DFT results

[HSE06 on r2SCAN geometries] amorphous InGaO_x (In/Ga = 3/1), In atom (bonded to 6 O; 2.76 Å from the defect) at an O vacancy (charge +2; the missing O was bonded to 4 In; nearest metals In at 2.5 Å, In at 2.6 Å, In at 2.7 Å, In at 2.8 Å and Ga at 2.9 Å) (remark: such values missed their lab check, which had only other elements; a learned potential made the glass; the sign means little, as η is near 1): ¹¹⁵In C_Q = 285 MHz
[r²SCAN] Ga1 N1, Si–Zn defect pair (Si_{Ga}–Zn_{Ga}), charge state 0: net atomic charge from Bader analysis for one Ga atom 3.6 Å from the center of the defect = 1.62 e, ⟨q_Bader⟩ over 3 Ga atoms at 4.2 Å from the defect centre = 1.61 e